DFT results

In5SbSe9 (P31m)
functional: r²SCAN+D4
remark: doubtful: it includes the strain energy of another functional's geometry
heat of formation: -0.62 eV per atom

SrBiFeSnO6 (R3)
functional: r²SCAN
remark: not the ground state
heat of formation: -1.95 eV per atom

Fe3Ni (R-3m)
functional: r²SCAN
heat of formation: -0.04 eV per atom

SnAt<sub>2</sub> (P6<sub>3</sub>mc, no. 186)
functional: GAM
remark: doubtful: it includes the strain energy of another functional's geometry
heat of formation: -0.64 eV per atom